Computed values

According to r2SCAN, Sn_Ga + H near the interface of amorphous SiO$_{2}$ on amorphous InGaZnO$_{4}$ (0.2 Å into the amorphous InGaZnO4 from interface 1) (remark: one site in one model; shallow levels aren't counted) has a thermodynamically stable charge state for all Fermi levels in the gap of amorphous InGaZnO$_{4}$ of 2 e.

According to B2GP-PLYP-D3(BJ)//ωB97X-D3(BJ), the gas-phase dissociative ionization e⁻ + Ca(allyl)2 → Ca(allyl) + allyl⁺ + 2 e⁻ (remark: not checked against measurements) has a thermochemical threshold at 0 K of 10.48 eV.

At the a collision-limit estimate on ωB97M-V//PBE0-D3(BJ) level, the gas-phase reaction Mo(nPr)Cl5 → MoCl5 + nPr (remark: not checked against measurements; unsure, as CCSD(T) disagrees; at the collision or kT/h limit) shows a log10 of an upper bound on the high-pressure rate constant in s⁻¹ at 200 °C of 13.0 and a log10 of an upper bound on the high-pressure rate constant in s⁻¹ at 300 °C of 13.1.

According to ωB97M-V//ωB97X-D3(BJ), gaseous MgEt(OH) (name: ethyl(hydroxo)magnesium) has a C 2p component of the MO emptied upon vertical ionization of 70 %, a H 1s component of the MO emptied upon vertical ionization of 11 %, a Mg 3s component of the MO emptied upon vertical ionization of 11 % and a r$_{rms}$ of the orbital vacated on vertical ionisation of 1.5 Å.

At the HSE06 level, $\mathrm{V_{In}}$ in indium phosphide (net spin 1 μB at charge 0 and 2 μB at charge -1, in a metastable form at charge 0) (remark: the same atoms are lower as another defect; may be a broken-symmetry spin state; the spin is unsure) shows an acceptor ionization energy (0/1−) of 0.37 eV and a (0/1−) defect level below the bottom of the conduction band of 0.98 eV.

According to r2SCAN, Ti-doped t-HfO$_{2}$ (P42/nmc, 6.25% Ti on cation sites) (clamped to the polar phase's (111) plane at +3% biaxial strain, in its own lowest orientation, one quasi-random Hf30Ti2O64 cell) (remark: not checked against measurements; the tetragonal cell is distorted, and is tetragonal only on average) has a direction-averaged optical permittivity of 4.75.

At the r2SCAN+rVV10 level, rutile TiO2 with 1 Mg for Ti and 2 interstitial H in 8 formula units (lowest arrangement found, stress-free, space group Cm) (remark: not checked against measurements) shows an average length of the bonds to titanium of 1.943 Å, a smallest nearest-neighbor distance around Ti of 1.841 Å, an effective number of neighbours coordinating titanium of 5.6, a maximum deviation of titanium from its ideal crystallographic position of 0.22 Å, an average length of the bonds to magnesium of 2.046 Å and a smallest nearest-neighbor distance around Mg of 2.005 Å.

At the rev-vdW-DF2 level, an interstitial Se atom inside a free-standing 2H-WSe$_{2}$ monolayer at +2% biaxial strain (remark: the same atoms are lower as another defect; not checked against measurements) shows a binding energy of the free neutral atom to the sheet (positive if bound) of -1.94 eV.

At the HSE06-D3(BJ)//r2SCAN+rVV10 level, the reaction Ru(tmm)(CO)3 → Ru(tmm)(CO)2* + CO (Ru(tmm)(CO)3 = tricarbonyl(trimethylenemethane)ruthenium) at a full inhibitor layer of acetylacetone (enol) (bound by Hacac + OH* → C5H7O2* + H2O; 3.1 per nm²), less one molecule per cell, on a-Ta$_{2}$O$_{5}$ with a surface OH coverage of 4.7 per nm² (1.27 nm² cell) (remark: not checked against measurements; an unconfirmed saddle; one patch of a glass that a learned potential made; the slab has a lower form) shows a transition-state energy relative to the separated reactants of 0.71 eV, an E$_{TS}$ − E$_{IS}$, with the adsorbed state as initial state (IS) of 1.67 eV and a ΔE‡ shift of the TS level by the inhibitor (inhibited − uninhibited, best site on each) of 0.07 eV.

According to optB88-vdW//rev-vdW-DF2, adsorbed P atom on CoSi$_{2}$(110) with mixed Co–Si termination (remark: the same calculation in rev-vdW-DF2 missed its lab check) has a formation energy with PH$_{3}$(g) and H$_{2}$(g) as reference states of -1.03 eV.

According to HISS, interstitial hydrogen in amorphous indium gallium zinc oxide (In:Ga:Zn = 4:1:1) (174-atom sample no. 5, Fermi level at the conduction band minimum, against ½H2) (remark: a learned potential made the glass; the activation energy is too high, to judge by measurements) has a formation energy of the most stable site plus percolation barrier for migration, charge +1 of 0.36 eV.

According to LAK with a full core hole on r2SCAN geometries, an O atom (of a hydroxyl; neighbours In at 2.11 Å (which has 5 O), In at 2.14 Å (6 O); H at 0.988 Å; 0.99 Å from the defect) at interstitial H (charge +1; as a hydroxyl; nearest metals In at 2.4 Å, In at 2.6 Å, In at 2.8 Å, In at 2.9 Å and In at 3.4 Å) in amorphous indium gallium zinc oxide with an atomic ratio of In:Ga:Zn = 3:1:2 (1 eV broadening, energy scale calibrated to ZnO's measured peak) (remark: not checked against measurements; a learned potential made the glass) has a X-ray absorption cross section at the single peak of the oxygen K edge of 1.12 Mb.

According to HSE06 on r2SCAN geometries, an In atom (with a share of the trapped electrons; neighbours O at 2.09, 2.21, 2.27 and 2.51 Å; nearest metal In at 2.77 Å; 4.6 Å from the defect) at interstitial H (charge -1; as a hydroxyl; nearest metals Ga at 2.4 Å, Ga at 2.7 Å, In at 2.7 Å, Ga at 2.9 Å and Ga at 3.6 Å) in amorphous indium gallium oxide with an atomic In:Ga ratio of 1:5 (remark: such values missed their lab check, which had only other elements; a learned potential made the glass; metals trap two of the electrons, and in HSE06 such forms are almost never as stable as charge +1; includes a lasting rearrangement of the glass) has a ¹¹⁵In quadrupole coupling C_Q (eQV_zz/h) of -405 MHz and an asymmetry parameter of the nuclear quadrupole interaction of 0.28.

At the r2SCAN+rVV10 level, layered hexagonal (held flat) AlN with Zn on 12.5% of the cation sites and Hf on 12.5% of the cation sites (stress-free, one quasi-random Al36Zn6Hf6N48 cell) (remark: not checked against measurements) shows a unit-cell parameter a of 3.362 Å and a unit-cell edge c of 4.293 Å.

At the ωB97X-D3(BJ) level, gaseous ZrCp2Me2⁻ (doublet, anion of: bis(cyclopentadienyl)dimethylzirconium) shows a Zr partial atomic charge (Hirshfeld) of 0.39 e, a Hirshfeld charge per Cp ligand of -0.34 e, a Hirshfeld charge on each CH3 ligand of -0.36 e, a Hirshfeld atomic spin population of zirconium of 0.57, a Hirshfeld spin population on each cyclopentadienyl ligand of 0.17 and a Hirshfeld ρ$_{s}$ per Me ligand of 0.04.

At the RPBE//rev-vdW-DF2 level, the reaction CH2CH* → CH2* + CH* on Si-terminated tetragonal MoSi2(112) (remark: not checked against measurements; the surface itself rearranges) shows a surface reaction energy ΔE, each adsorbate in its own cell of -0.04 eV.

At the r2SCAN-D4/SMD//B3LYP-D4 with 12 explicit outer waters level, the acid dissociation [VOF$_{2}$(H$_{2}$O)$_{3}$]⁺ ⇌ [VOF$_{2}$(OH)(H$_{2}$O)$_{2}$] + H⁺ in water (remark: the same calculation in ωB97M-V/SMD missed its lab check; the method's mean absolute error on like measurements is 2.6 log units; a species may have a lower form) shows a pK_a at 25 °C of -0.6.

At the r2SCAN level, an O vacancy in a stack of amorphous Al2O3 between Ru(0001) electrodes (5.5 Å from the electrode's outer plane at interface 2, in the amorphous Al2O3, at a site bonded to 3 Al, 10.5×10¹³ per cm²) (remark: one site in one model; includes a wider rearrangement of the stack; not checked against measurements) shows an E$_{form}$ (E$_{F}$ = electrode Fermi level, μ referenced to molecular O$_{2}$) of 5.30 eV, a ΔE(O at this site → O interstitial inside the metal electrode), negative if downhill of 6.23 eV and an O transfer energy from this site to the nearer interface (negative = favourable) of 2.14 eV.

According to r2SCAN with HSE06 band edges, $\mathrm{Cr_{Al}}$ in zinc-blende aluminum phosphide (remark: this method missed its lab check) has a most positive stable charge of 1 e and a lowest value of q among the stable charge states of -1 e.

At the r2SCAN level, a free-standing 1.14 nm thick (110) film of WSi2 (I4/mmm) (5 atomic layers, 300 K, current along [1-10]) (remark: not checked against measurements) shows a ballistic conductance per unit width for a Fermi level shift of -0.2 eV of 7.58 G₀/nm, a ballistic conductance per unit width for a Fermi level shift of -0.1 eV of 6.54 G₀/nm, a ballistic conductance per unit width for a Fermi level shift of +0.1 eV of 6.40 G₀/nm and a ballistic conductance per unit width for a Fermi level shift of +0.2 eV of 7.03 G₀/nm.

At the LC-ωPBE-D3(BJ)/SMD//B3LYP-D4 level, the aqueous cleavage of the Si-Cl bond of Si(OSiH3)2(OH)-Cl (a cluster model of SiO2 with leftover Cl) by water (3 further explicit waters, in pure water, associative path) (remark: this method missed its lab check; the change with temperature is unreliable) shows a log10 k (Eyring, per bond, k in s⁻¹, 80 °C, pure water) of 4.5 and a log10 k (Eyring, per bond, k in s⁻¹, 160 °C, pure water) of 4.5.

According to transition-state theory on r2SCAN+rVV10, the reaction [C4H11O3Si]* + Mo(CO)6 → [C4H11O3Si]Mo(CO)5* + CO at a full inhibitor layer of butyltrihydroxysilane (bound by Si(nBu)(OH)3 → SiC4H11O3* + ½ H2; 5.4 per nm²) on bare (110) face of tungsten (1.48 nm² cell, gas at 10 Pa) (remark: not checked against measurements; from a constrained structure, not a true saddle; with estimated vibrations) has an Arrhenius activation energy of the reaction from the adsorbed state at 250 °C of 4.30 eV, a base-10 logarithm of the Arrhenius A factor for reaction from the adsorbed precursor state in s⁻¹ at 250 °C of 10.0, a log10 k$_{fwd}$ (k$_{fwd}$ in s⁻¹, adsorbed reactant) at 250 °C of -31.5 and a log10 of the probability of reaction per gas-surface collision at 250 °C of -44.9.

According to ωB97M-V//ωB97X-D3(BJ), formation of the H⁺ fragment ion from gaseous CF₃OCHF₂⁺ by neutral loss of CF₃OCF₂ (parent molecule: difluoromethyl trifluoromethyl ether) (remark: not checked against measurements; the ion is at best metastable) has a 0 K dissociation energy of 5.34 eV.

According to HSE06 on r2SCAN geometries, diamond-structure Ge (Fd-3m) in which B replaces 1.85% of the atoms (N_B = 8.1×10²⁰ cm⁻³) (periodic array of neutral dopants, at the undoped r2SCAN lattice, no spin-orbit coupling, conduction band edge taken at L) (remark: not checked against measurements) has a number of free holes per dopant atom of 1.